A 2D slab of ZrSnSe4 was studied in WC, where its work function φ equals 5.9 eV.